Computed values

According to r²SCAN, a Ga atom (bonded to 4 O; 3.98 Å from the defect) at an O vacancy (charge +2; the missing O was bonded to 2 Ga and 2 Zn; nearest metals Ga at 2.1 Å, Ga at 2.3 Å, Zn at 2.4 Å, Zn at 2.7 Å and Ga at 3.6 Å) in amorphous gallium zinc oxide with an atomic Ga:Zn ratio of 2:1 (remark: not checked against measurements; a learned potential made the glass; without the cell's charged background, about 0.2 eV higher per unit of positive charge; with the core hole its sign may differ) has an initial-state chemical shift of the Ga 1s binding energy from its mean in the defect-free film of -0.02 eV and a Ga 1s binding energy shift in the initial-state approximation, relative to the same atom without the defect of -0.44 eV.

At the r²SCAN level, a Ga atom (neighbours O at 1.80, 1.87, 1.89 and 1.89 Å; nearest metal Zn at 2.96 Å; 3.85 Å from the defect) at interstitial H (charge +1; as a hydroxyl; nearest metals Zn at 2.4 Å, Zn at 2.5 Å, Ga at 2.6 Å, Zn at 2.7 Å and Ga at 3.4 Å) in amorphous Ga-Zn oxide (Ga:Zn = 1:2) (remark: not checked against measurements; a learned potential made the glass; includes a lasting rearrangement of the glass; without the cell's charged background, about 0.2 eV higher per unit of positive charge; with the core hole its sign may differ) shows an initial-state chemical shift of the Ga 1s binding energy from its mean in the defect-free film of -0.01 eV and a Ga 1s binding energy shift in the initial-state approximation, relative to the same atom without the defect of -0.35 eV.

At the r²SCAN level, a Ga atom (bonded to 5 O; 2.87 Å from the defect) at interstitial H (charge +1; as a hydroxyl; nearest metals Ga at 2.4 Å, In at 2.6 Å, Ga at 2.7 Å, Ga at 2.9 Å and Ga at 3.0 Å) in amorphous In-Ga oxide (In:Ga = 1:5) (remark: not checked against measurements; a learned potential made the glass; without the cell's charged background, about 0.2 eV higher per unit of positive charge; with the core hole its sign may differ) shows an initial-state chemical shift of the Ga 1s binding energy from its mean in the defect-free film of -0.35 eV and a Ga 1s binding energy shift in the initial-state approximation, relative to the same atom without the defect of 0.10 eV.

According to r²SCAN, a Ga atom (bonded to 4 O; 2.80 Å from the defect) at an O vacancy (charge 0; the missing O was bonded to 3 Ga; nearest metals Ga at 1.4 Å, Ga at 1.6 Å, Ga at 2.0 Å, Ga at 2.8 Å and Zn at 3.1 Å) in amorphous gallium zinc oxide with an atomic Ga:Zn ratio of 5:1 (remark: not checked against measurements; a learned potential made the glass; with the core hole its sign may differ) has an initial-state chemical shift of the Ga 1s binding energy from its mean in the defect-free film of -0.43 eV and a Ga 1s binding energy shift in the initial-state approximation, relative to the same atom without the defect of -0.04 eV.